crystal; space group; theory; density of states N(E) averaged over approximately EF ± 0.2 eV [states/eV per atom]; Drude plasma energy ħω_p averaged over directions [eV]; ab-plane unscreened plasma frequency [eV]; bare c-axis plasma frequency ωp,c [eV]; orientationally averaged ρλ figure of merit [10⁻¹⁶ Ω m²]; ρ0λ within the basal plane [10⁻¹⁶ Ω m²]
Pt2Al3; P-3m1, no. 164; r2SCAN; 0.168; 5.539; 6.062; 4.306; 17.28; 14.42